- amorphous InGaZnO$_{4}$, O atom (bonded to 2 In, 1 Ga and 1 Zn; 3.12 Å from the defect) at an O vacancy holding two H (charge +2; as one H on metal and a hydroxyl; the missing O was bonded to 1 Ga and 3 Zn; nearest metals Zn at 1.8 Å, Zn at 1.9 Å, Zn at 2.7 Å, Ga at 3.1 Å and In at 3.4 Å): r2SCAN meta-GGA (remark: such values missed their lab check; a learned potential made the glass) electric quadrupole coupling constant C_Q of the O-17 nucleus -2.93 MHz, quadrupolar asymmetry parameter η$_{Q}$ 0.55